DFT results

Pt₃RhCu₂Al₆ in I4mm (ε_biax = +1% in the (001) plane) was studied in r2SCAN, where its out-of-plane strain ε_⊥ for the (001) orientation equals -1.160 %.
RuCu₈ in I4/mmm (at 3 GPa) was studied in r2SCAN, where its lowest zone-center optical phonon frequency (negative if imaginary) equals 145.7 cm^-1.
Cu₆AlGa in P-6m2 was studied in r2SCAN+SOC, where its D(E) averaged from about 0.2 eV below to about 0.2 eV above E_F equals 0.296 states/eV per atom.
SnSi2 in I-4m2 (at 4 GPa) was studied in r2SCAN, where its lowest zone-center optical phonon frequency (negative if imaginary) equals 65.27 cm^-1, its lattice thermal conductivity (κ_xx + κ_yy + κ_zz)/3 at 300 K equals 50.41 W/(m·K), its in-plane (⊥ c) lattice thermal conductivity at 300 K equals 56.25 W/(m·K) and its average lattice thermal conductivity of the isotopically pure crystal at 300 K equals 56.46 W/(m·K).
Within LDA, BaPtCu in P-6m2 (in the unit cell of BaPtZn) is found to have a D(E) averaged from about 0.2 eV below to about 0.2 eV above E_F of 0.391 states/eV per atom and a mean Fermi velocity ⟨v_F⟩ of 5.956 10⁵ m/s.
Within PET-OMAD-S (machine-learned potential), SiSn in P6₃mc (ε_biax = +2% in the (0001) plane) is found to have a strain energy E_s of 7.790 meV/atom and a mean in-plane normal stress in the tension-positive convention of 2.271 GPa.
Within PBEsol, Ag₂GeO₃ in Cc is found to have a volume of 14.8 Å^3/atom.
Within MACE-MPA-0 (machine-learned potential), MgCdZn₂O₄ in I-4m2 is found to have a C44 of 71.93 GPa, a ν (Hill average) of 0.322, a v_L (polycrystal) of 6.051 km/s, an isotropic aggregate V_S of 3.104 km/s and an elastic-constant Debye temperature T_D of 464.9 K.
Within PET-OMAD-S (machine-learned potential), half-Heusler TiIrAs is found to have a G_VRH of 49.02 GPa, a VRH-averaged elastic modulus E of 133.0 GPa, a C11 of 196.9 GPa, a C12 of 132.8 GPa, a C44 of 65.15 GPa and a ν (Hill average) of 0.356.
Within HSE06+BSE, Ca₂V₂O₇ in C2/m is found to have a binding energy E_bind of the lowest momentum-direct exciton of 2.259 eV, a photon energy of the first optically allowed exciton resonance of 3.116 eV and a n(589 nm) with excitonic effects of 1.985.
NbRh4Al5 in P4/mmm was studied in BEEF-vdW, where its volume equals 14.3 Å^3/atom.
Within PBEsol, V₂WB₆ in R-3m is found to have a D(E) averaged from about 0.2 eV below to about 0.2 eV above E_F of 0.456 states/eV per atom, a G_VRH of 220.2 GPa, a VRH-averaged elastic modulus E of 536.0 GPa, a C11 of 663.6 GPa, a C12 of 150.1 GPa and a C13 of 184.9 GPa.
In₂GaAlN₄ in P-42m (ε_biax = -2% in the (001) plane) was studied in PBEsol, where its strain energy E_s equals 6.918 meV/atom and its mean in-plane normal stress in the tension-positive convention equals -4.148 GPa.
CaBiSbTiO₆ in R3 was studied in PBEsol, where its E_form equals -2.17 eV per atom.
Within HSE06, LiCo₂GaO₄ in I-42m (remark: not the ground state) is found to have a calculated energy gap of 2.73 eV.
Lu2AsBi in R-3m (on the lattice of La2AsBi) was studied in PBEsol, where its D(E) averaged from about 0.2 eV below to about 0.2 eV above E_F equals 0.172 states/eV per atom and its mean Fermi velocity ⟨v_F⟩ equals 5.387 10⁵ m/s.
Within PET-MAD-S 1.6+D3(BJ) (machine-learned potential), K₂CdThS₄ in P2/m is found to have an E_form of -1.76 eV per atom.
Within PET-OMat-S (machine-learned potential), AgHg2GaS4 in I-42m (-1% biaxial strain in the (001) plane) is found to have a volume of 24.3 Å^3/atom.
Within PBEsol, AuAgPb₄ in P4/mmm (remark: without LO-TO splitting) is found to have a maximum zone-center phonon frequency (no LO-TO splitting) of 111 cm^-1.
Within PET-OMat-S (machine-learned potential), ZnCoB in P4/nmm is found to have a C44 of 55.56 GPa, a ν (Hill average) of 0.309, a v_L (polycrystal) of 5.964 km/s, an isotropic aggregate V_S of 3.137 km/s and an elastic-constant Debye temperature T_D of 477.0 K.
Ba₃SrGa₄Si₄ in P-6m2 (-2.25% axial strain in the [0001] direction) was studied in PBEsol, where its c lattice constant equals 4.835 angstrom, its mass per unit volume equals 4.961 g/cm³, its average nearest-neighbor distance equals 2.763 angstrom and its ⟨ε_⊥⟩ equals 0.410 %.
Within HSE06, Au₃Cu in I4/mmm is found to have a D(E) averaged from about 0.2 eV below to about 0.2 eV above E_F of 0.213 states/eV per atom and a mean Fermi velocity ⟨v_F⟩ of 14.17 10⁵ m/s.
Within OFR2, YPd in Cmcm is found to have a D(E) averaged from about 0.2 eV below to about 0.2 eV above E_F of 0.676 states/eV per atom and a mean Fermi velocity ⟨v_F⟩ of 4.740 10⁵ m/s.
TiIr₇ in Fm-3m (ε_biax = +2% in the (001) plane) was studied in r2SCAN+SOC, where its D(E) averaged from about 0.2 eV below to about 0.2 eV above E_F equals 0.659 states/eV per atom, its strain energy E_s equals 20.62 meV/atom and its mean in-plane normal stress in the tension-positive convention equals 11.18 GPa.
Nb₂Mo₂SSe₇ in P3m1 was studied in r2SCAN, where its D(E) averaged from about 0.4 eV below to about 0.4 eV above E_F equals 0.381 states/eV per atom.
Within r2SCAN+rVV10+SOC, MgZn₄SSe₄ in R3m (remark: doubtful: it includes the strain energy of another functional's geometry) is found to have an E_form of -0.97 eV per atom.
Ba₃PbSn₂O₉ in P-3m1 was studied in HSE06, where its calculated energy gap equals 1.48 eV.
TiTa₂Mo₃ in P4/mmm was studied in r2SCAN+SOC, where its E_form equals -0.13 eV per atom.
Within PBEsol, 3R delafossite YCuO₂ (ε_biax = +1% in the (11-20) plane) is found to have a volume of 15.2 Å^3/atom.
Within HISS, Nb₂W₃Mo₄ in P-3m1 (ε_biax = -1% in the (0001) plane) is found to have a volume of 15.8 Å^3/atom.
InAl₄SbAs₄ in R3m (ε_biax = +0.5% in the (11-20) plane) was studied in HSE06, where its volume equals 25.4 Å^3/atom.
Ti₃Zn₆Si₂Ge in C2/m was studied in PBEsol, where its bulk modulus B equals 127 GPa.